Simulation summary

| Compound | Space group | Theory | Remark | E<sub>f</sub> [eV per atom] |
|---|---|---|---|---|
| NiSn<sub>3</sub> | P6<sub>3</sub>/m, #176 | TM | doubtful: it includes the strain energy of another functional's geometry | -0.18 |
| Rb<sub>2</sub>Ga<sub>2</sub>Se<sub>3</sub>S | P1, #1 | DFT-PBEsol | - | -0.95 |
| Nb3Se12I | P4/mnc | DFT-r2SCAN | - | -0.67 |
| MnPt<sub>2</sub>Sn<sub>4</sub> | R-3m, #166 | DFT-PBEsol | - | -0.36 |
| In<sub>2</sub>GaP<sub>2</sub>As | P-3m1, #164 | DFT-PBEsol | - | -0.03 |
| Hf<sub>4</sub>TaMo<sub>3</sub>Ge<sub>4</sub> | Pm, #6 | DFT-r2SCAN | - | -0.63 |
| ScZr<sub>2</sub>NbC<sub>4</sub> | Imma, #74 | PET-OMAD-S (machine-learned potential) | - | -0.77 |
| CdHg<sub>6</sub>SeS<sub>6</sub> | Imm2, #44 | DFT-PBEsol | - | -0.26 |